Relaxed structures from a DFT study of these cases:
- an O vacancy with added N near the interface of amorphous HfO2 on amorphous InGaZn4O7
- an O vacancy near the interface of amorphous HfO2 on amorphous InGaZn4O7

They can include metastable forms and reference structures, such as a clean host or a free molecule. Learned potentials proposed many of the starting structures, and made any amorphous part.

A periodic cell (Ga11Hf40In11NO156Zn44, charge +4, net moment 1 μB), relaxed in HSE06:
263
Lattice="11 0 0 0 11 0 0 0 26.5684" pbc="T T T"
O 4.432 8.607 0.089
O 2.962 6.502 0.621
O 10.939 7.161 0.582
In 1.539 2.583 0.792
O 6.783 9.001 0.914
O 9.723 9.546 0.897
Zn 0.175 10.843 1.026
Zn 7.32 7.13 1.123
O 6.15 5.571 1.294
Zn 2.87 8.403 1.368
O 1.877 9.999 1.417
O 5.183 0.009 1.494
Zn 5.877 1.836 1.471
O 1.361 4.514 1.467
In 7.984 10.546 1.579
O 10.877 1.645 1.948
Zn 4.387 5.988 1.954
Zn 3.325 0.102 2.107
O 7.799 1.478 2.237
Zn 10.145 7.958 2.216
O 2.632 1.903 2.426
Zn 5.539 9.207 2.491
O 5.349 3.289 2.604
O 8.876 4.148 2.637
Ga 9.298 2.391 2.701
Zn 6.901 4.384 2.679
O 8.402 7.256 2.796
O 4.272 7.823 2.823
Zn 1.437 5.159 3.257
O 3.416 5.458 3.634
O 7.042 9.987 3.579
Zn 0.963 1.851 3.65
O 0.068 6.477 3.67
In 3.699 3.222 3.761
O 3.974 10.532 3.942
O 10.231 9.15 3.957
In 9.019 5.689 4.106
Zn 5.74 0.21 4.415
O 9.912 1.869 4.445
Zn 8.174 8.655 4.411
O 1.694 3.506 4.462
Ga 3.642 7.141 4.466
O 7.071 4.856 4.608
O 2.154 8.326 4.558
Zn 10.057 10.943 4.697
Ga 0.373 7.905 4.791
O 1.247 0.311 5.008
O 4.976 2.043 5.038
Ga 2.688 10.037 5.085
Zn 6.324 3.344 5.462
O 8.178 7.188 5.686
O 9.939 4.914 5.864
O 4.871 7.262 5.856
Zn 9.451 3.016 6.046
Zn 0.947 4.595 5.983
Zn 6.516 6.108 6.055
O 8.806 10.444 6.104
O 2.162 6.014 6.415
O 5.924 10.803 6.414
Ga 1.123 1.329 6.564
O 10.957 7.869 6.569
Zn 4.615 1.294 6.777
O 7.669 2.402 6.757
Zn 5.255 8.957 6.83
O 3.262 9.551 6.798
O 0.31 2.898 6.944
O 5.326 4.499 6.864
Ga 7.582 0.499 6.959
Zn 3.884 5.7 7.184
In 9.343 6.494 7.322
Zn 10.033 9.48 7.274
O 2.777 1.141 7.356
O 0.131 0.132 7.596
Zn 1.732 7.481 7.638
O 7.515 5.536 8.082
Ga 2.498 10.413 8.293
In 6.488 3.659 8.436
O 6.228 8.33 8.514
O 5.124 2.021 8.556
O 10.572 5.518 8.722
O 9.296 8.349 8.729
O 7.56 0.254 8.776
Zn 0.412 3.763 8.757
O 3.465 6.86 8.846
O 1.433 8.985 8.847
Zn 3.212 2.32 9.129
O 2.298 3.971 9.148
Ga 10.974 0.837 9.28
Zn 4.482 8.358 9.556
O 4.005 10.251 9.561
Zn 5.623 0.521 9.674
O 1.788 0.798 9.666
In 6.613 6.474 9.713
O 10.305 2.442 9.762
In 7.678 9.366 9.799
O 5.255 4.859 10.097
In 10.842 8.835 10.231
In 3.172 5.418 10.333
O 9.941 10.764 10.309
Zn 8.222 1.325 10.428
O 7.246 3.046 10.446
Ga 10.188 5.813 10.456
O 8.341 6.035 10.911
O 5.82 8.04 11.041
O 3.953 1.897 11.143
O 0.422 7.015 11.078
O 6.785 10.929 11.14
In 2.856 10.958 11.193
Zn 5.469 3.27 11.358
O 8.865 8.784 11.484
Zn 8.366 4.155 11.614
Zn 10.674 2.482 11.713
O 10.379 4.418 11.665
O 1.306 9.643 11.778
O 2.223 4.561 12.1
O 3.618 6.792 12.068
Zn 1.921 7.828 12.151
Zn 2.615 2.695 12.278
Zn 9.379 10.487 12.25
O 9.055 1.443 12.38
Zn 8.406 7.269 12.538
Ga 5.134 7.627 12.713
O 1.011 1.651 12.849
Zn 6.586 10.876 13.028
Zn 0.523 5.343 13.057
N 3.644 10.335 13.103
O 5.166 3.99 13.2
Zn 3.535 5.139 13.414
O 6.678 6.923 13.443
O 8.281 4.032 13.563
Zn 0.921 10.738 13.562
O 4.67 10.93 13.689
O 6.669 1.673 13.95
O 9.677 6.534 13.856
O 1.448 7.072 13.86
O 10.213 9.864 13.931
Ga 8.434 2.233 13.989
Zn 6.61 4.996 13.987
O 2.797 9.899 13.992
O 3.059 2.551 14.246
O 7.318 9.601 14.295
Zn 10.771 8.02 14.406
O 4.58 8.01 14.535
O 0.043 4.07 14.587
Hf 4.976 2.384 14.8
Hf 1.175 2.419 14.965
O 3.085 5.492 15.233
O 9.594 1.538 15.278
Hf 9.403 5.114 15.312
O 1.204 0.484 15.452
Hf 2.684 7.455 15.493
Hf 6.744 7.829 15.466
Hf 8.88 10.311 15.489
O 7.413 5.848 15.595
Zn 4.412 10.131 15.556
O 5.135 3.902 16.052
O 0.821 8.148 16.14
O 8.608 8.328 16.131
O 4.821 0.994 16.249
O 8.224 3.691 16.212
O 7.628 0.547 16.511
O 1.892 3.195 16.7
O 3.129 9.187 16.751
O 5.86 9.321 16.764
O 10.277 9.992 16.88
O 9.938 6.027 16.99
O 5.74 6.806 17.017
Hf 3.353 4.653 17.074
Hf 1.342 10.296 17.09
Hf 8.784 2.097 17.338
Hf 6.697 4.814 17.384
O 3.113 6.678 17.465
Hf 10.277 7.944 17.57
Hf 5.976 0.3 17.753
Hf 4.646 8.091 18.043
O 10.278 3.559 18.078
O 1.98 0.789 18.156
O 10.28 1.074 18.345
O 7.276 2.998 18.364
O 4.859 4.513 18.459
Hf 0.93 2.406 18.559
O 7.785 5.907 18.718
O 0.681 9.165 18.738
O 8.907 8.682 18.944
O 4.839 10.024 18.908
O 7.638 0.498 18.968
O 2.31 4.095 19.065
O 5.192 1.628 19.226
Hf 9.599 5.139 19.225
O 0.216 6.587 19.183
Hf 9.394 10.661 19.633
O 5.626 7.541 19.757
Hf 4.236 3.397 20.082
Hf 7.702 7.739 20.288
Hf 7.249 2.111 20.399
O 8.69 3.68 20.415
Hf 1.651 5.627 20.368
Hf 4.42 0.108 20.547
O 0.638 2.138 20.528
O 2.72 7.466 20.598
Hf 1.244 8.933 20.613
O 2.482 10.468 20.664
O 9.019 1.184 20.894
O 10.886 4.705 20.881
O 8.961 6.441 20.98
O 3.368 1.828 21.08
O 5.916 3.557 21.093
O 10.896 10.42 21.055
O 8.354 9.579 21.244
O 3.42 4.858 21.312
O 6.199 0.601 21.426
Hf 10.008 2.801 21.66
Hf 4.709 7.453 21.666
O 4.763 9.515 21.815
Hf 1.629 0.928 21.887
O 0.018 7.923 22.045
O 6.733 8.033 22.133
O 1.371 5.848 22.451
O 7.815 2.603 22.644
O 5.733 5.943 22.565
Hf 10.094 5.98 22.619
Hf 6.629 10.077 22.687
O 1.589 3.056 22.862
Hf 9.956 9.9 22.89
O 10.854 1.139 23.004
Hf 6.512 4.148 23.015
O 1.547 9.658 22.961
O 10.238 3.995 23.308
Hf 2.822 4.477 23.266
O 3.592 7.416 23.352
O 8.217 5.521 23.478
Hf 1.548 7.648 23.532
O 8.32 10.905 23.543
O 4.606 3.487 23.623
O 2.581 0.876 23.697
O 8.918 8.242 23.735
Hf 7.112 7.152 24.106
O 5.752 0.636 24.21
O 10.936 6.739 24.548
O 6.103 8.954 24.463
Hf 0.43 2.491 24.561
Hf 7.733 1.505 24.657
O 2.424 5.749 24.828
O 10.79 9.726 24.783
Hf 4.122 1.852 24.858
O 7.174 3.581 24.983
Zn 9.097 4.151 25.02
Hf 1.884 10.441 24.967
O 9.508 2.107 25.175
O 5.614 6.11 25.184
O 2.155 8.441 25.301
O 2.393 3.007 25.399
Hf 3.935 7.164 25.442
Hf 9.847 8.161 25.7
O 3.683 0.041 25.792
O 10.973 4.131 25.81
O 8.172 7.09 25.908
O 0.893 0.947 26.001
Hf 5.584 10.19 26.081
O 7.314 0.367 26.275
Zn 5.904 4.412 26.278
O 5.093 2.621 26.396
Hf 1.086 5.701 26.437

A periodic cell (Ga11Hf40In11O157Zn44), relaxed in r2SCAN:
263
Lattice="11 0 0 0 11 0 0 0 26.5684" pbc="T T T"
O 4.378 8.609 0.147
O 10.914 7.113 0.558
O 2.928 6.484 0.678
In 1.459 2.509 0.852
O 6.759 8.966 0.921
O 9.705 9.496 0.869
Zn 7.323 7.104 1.114
Zn 0.155 10.774 1.057
O 6.162 5.541 1.318
Zn 5.894 1.785 1.436
O 1.286 4.47 1.491
Zn 2.85 8.363 1.477
O 1.845 9.953 1.528
O 5.159 10.971 1.529
In 7.979 10.505 1.592
O 10.851 1.563 2.025
Zn 4.414 6.008 1.973
Zn 3.319 0.051 2.162
Zn 10.147 7.929 2.185
O 7.789 1.432 2.32
O 2.62 1.85 2.475
Zn 5.527 9.134 2.518
O 5.401 3.229 2.596
O 8.902 4.114 2.662
Zn 6.925 4.357 2.691
Ga 9.293 2.348 2.779
O 8.409 7.242 2.78
O 4.236 7.787 2.885
Zn 1.463 5.163 3.236
O 3.445 5.4 3.607
O 0.104 6.499 3.645
O 7.045 9.944 3.587
Zn 0.977 1.818 3.716
In 3.73 3.199 3.742
O 10.239 9.166 3.916
O 3.993 10.561 4.011
In 9.046 5.694 4.115
Zn 5.79 0.231 4.383
O 1.713 3.503 4.443
O 9.943 1.858 4.519
Zn 8.198 8.67 4.458
O 7.103 4.85 4.62
Ga 3.605 7.022 4.609
O 2.18 8.338 4.553
Ga 0.393 7.947 4.761
Zn 10.118 10.923 4.753
O 5.023 2.037 5.034
O 1.26 0.279 5.084
Ga 2.729 10.012 5.157
Zn 6.371 3.332 5.461
O 8.278 7.177 5.664
O 5.049 7.349 5.704
Zn 1.041 4.669 5.915
O 10.047 4.942 5.855
Zn 9.548 3.051 6.108
Zn 6.535 6.116 6.084
O 2.381 6.076 6.232
O 8.897 10.363 6.154
O 6.007 10.826 6.385
Ga 1.174 1.337 6.634
O 0.097 7.915 6.568
O 7.762 2.385 6.75
Zn 5.373 8.964 6.708
Zn 4.671 1.28 6.771
O 5.354 4.471 6.85
O 0.448 2.978 6.913
O 3.282 9.463 6.869
Ga 7.683 0.468 6.973
In 9.475 6.56 7.324
O 2.844 1.105 7.385
Zn 3.72 5.281 7.43
Zn 10.228 9.533 7.42
Zn 1.975 7.644 7.54
O 0.096 0.289 7.701
O 7.647 5.475 7.929
O 6.366 8.314 8.297
In 6.575 3.615 8.403
Ga 2.641 10.434 8.442
O 5.211 1.991 8.514
Zn 0.631 3.865 8.704
O 10.71 5.563 8.722
O 7.647 0.242 8.798
O 2.606 4.105 8.821
O 3.482 6.883 8.793
O 9.413 8.342 8.769
O 1.426 9.077 8.827
Zn 3.299 2.319 9.198
Ga 0.206 0.898 9.446
Zn 4.637 8.344 9.365
In 6.76 6.422 9.545
Zn 5.718 0.508 9.636
O 4.178 10.227 9.56
O 2.024 0.749 9.816
O 10.694 2.584 9.806
In 7.734 9.316 9.8
O 5.345 4.863 9.952
O 7.361 3.097 10.405
In 3.237 5.468 10.366
In 0 8.921 10.407
O 10.049 10.848 10.356
Zn 8.2 1.315 10.507
Ga 10.302 5.918 10.461
O 6.08 7.981 10.766
O 8.431 6.114 10.857
O 4.05 2.041 11.061
O 0.579 7.064 11.12
O 6.793 10.949 11.174
Zn 5.566 3.355 11.329
O 8.935 8.85 11.504
In 3.279 10.94 11.495
Zn 8.424 4.257 11.619
O 10.411 4.543 11.71
Zn 10.79 2.631 11.76
O 1.46 9.815 11.925
O 2.221 4.523 11.991
O 3.79 6.619 12.057
Zn 9.386 10.618 12.243
O 9.107 1.602 12.311
Zn 2.7 2.671 12.309
Zn 2.293 8.058 12.348
Ga 5.203 7.769 12.387
O 4.078 9.204 12.414
Zn 8.346 7.36 12.557
O 1.05 1.75 12.916
Zn 0.604 5.497 13.024
Zn 6.254 10.957 13.045
O 5.181 3.995 13.117
O 4.308 0.575 13.432
Zn 3.533 5.122 13.428
O 6.546 7.044 13.396
O 8.242 4.159 13.554
Zn 0.984 10.799 13.713
O 1.475 7.108 13.808
O 6.695 1.721 13.916
Ga 8.409 2.345 13.922
O 9.606 6.709 13.888
O 10.155 9.96 13.875
Zn 6.492 5.052 13.995
O 3.019 2.912 14.29
Zn 10.863 8.147 14.321
O 7.088 9.662 14.256
Zn 3.936 9.933 14.41
O 10.971 4.264 14.596
Hf 4.912 2.256 14.726
Hf 1.155 2.649 14.947
O 4.45 8.102 14.928
O 2.083 9.58 14.913
O 9.457 1.596 15.234
O 3.083 5.569 15.219
Hf 9.328 5.274 15.315
Hf 8.722 10.349 15.363
O 1.065 0.812 15.539
O 7.318 5.926 15.542
Hf 6.499 7.872 15.486
Hf 2.545 7.516 15.67
O 5.179 3.915 15.968
O 8.432 8.407 16.102
O 8.219 3.791 16.224
O 0.601 7.838 16.212
O 4.776 1.03 16.251
O 7.566 0.543 16.516
O 10.257 10.002 16.588
O 1.83 3.302 16.761
O 5.874 9.255 16.931
Hf 1.329 10.3 16.894
Hf 3.396 4.629 16.977
O 9.739 6.048 17.139
O 5.636 6.703 17.063
O 2.909 8.993 17.25
Hf 8.737 2.115 17.257
Hf 6.631 4.811 17.352
Hf 10.027 8.066 17.442
O 3.031 6.504 17.595
Hf 5.875 0.192 17.67
O 1.92 0.757 18.102
O 10.24 3.563 18.122
Hf 4.556 8.092 18.073
O 10.18 1.06 18.297
O 7.248 2.965 18.349
Hf 0.901 2.364 18.53
O 4.841 4.386 18.453
O 0.282 9.377 18.661
O 7.679 5.888 18.82
O 8.699 8.711 18.92
O 7.542 0.411 18.983
O 4.81 9.971 18.989
O 2.269 3.956 19.196
Hf 9.55 5.163 19.216
O 5.122 1.583 19.257
O 0.264 6.761 19.33
Hf 9.358 10.644 19.574
O 5.558 7.471 19.805
Hf 4.181 3.313 20.054
Hf 7.196 2.049 20.33
Hf 1.671 5.615 20.308
Hf 7.613 7.678 20.263
O 8.622 3.676 20.431
Hf 1.074 8.792 20.37
O 0.609 2.052 20.534
Hf 4.351 0.033 20.562
O 2.69 7.495 20.583
O 2.393 10.324 20.567
O 10.879 4.682 20.837
O 8.975 1.148 20.87
O 8.957 6.45 20.983
O 3.288 1.733 21.133
O 5.866 3.475 21.115
O 10.874 10.364 21.062
O 3.522 4.997 21.246
O 8.324 9.539 21.293
O 6.155 0.545 21.44
Hf 9.981 2.764 21.612
Hf 4.643 7.387 21.649
Hf 1.565 0.749 21.834
O 4.678 9.462 21.878
O 6.67 7.987 22.141
O 10.961 7.984 22.053
O 1.356 5.911 22.394
O 5.699 5.894 22.643
Hf 10.111 5.941 22.575
O 7.81 2.534 22.688
Hf 6.57 10.039 22.693
Hf 9.854 9.85 22.828
O 10.83 1.164 22.961
O 1.697 3.254 22.966
Hf 6.514 4.079 22.995
O 1.635 9.719 23.007
Hf 2.945 4.655 23.2
O 10.251 3.958 23.264
O 3.531 7.292 23.365
O 8.209 5.472 23.464
Hf 1.51 7.72 23.483
O 8.259 10.852 23.587
O 4.61 3.471 23.658
O 8.849 8.188 23.734
O 2.374 0.991 23.77
Hf 7.054 7.087 24.086
O 5.703 0.597 24.245
Hf 0.512 2.472 24.506
O 10.933 6.715 24.51
O 6.042 8.897 24.502
Hf 7.732 1.489 24.661
O 10.755 9.654 24.72
Hf 4.052 1.866 24.871
O 2.436 5.674 24.895
O 7.163 3.566 25.004
Zn 9.106 4.104 24.965
Hf 1.823 10.433 24.988
O 9.521 2.071 25.127
O 5.56 6.104 25.253
O 2.12 8.418 25.302
Hf 3.878 7.162 25.486
O 2.376 2.912 25.582
Hf 9.818 8.099 25.652
O 3.639 0.013 25.779
O 10.958 4.093 25.784
O 8.143 7.026 25.902
O 0.804 0.873 26.049
Hf 5.542 10.175 26.076
O 7.263 0.384 26.329
Zn 5.882 4.393 26.281
O 5.079 2.598 26.402
Hf 1.067 5.641 26.435
